{"compound": "NaMgSb", "space_group": "P4/nmm", "method": "mBEEF", "formation energy per atom [eV per atom]": -0.57}